α-cristobalite SiO2(101) with 4.9 single silanols per nm², band of the O-H stretch of weakly hydrogen-bonded OH bonded to Si (the lower in wavenumber of 2 such; 4 modes per cell) at the reacting site after the step O-SiMe3* + BCl3 → O-BCl2* + SiMe3Cl (earlier: SiMe3(NMe2) binds at O-H and loses NMe2 as HNMe2), 1.6 nm² cell; PBEsol (remark: not checked against measurements; the product may have lower forms); infrared intensity (per cell, field normal to the surface) 130 km/mol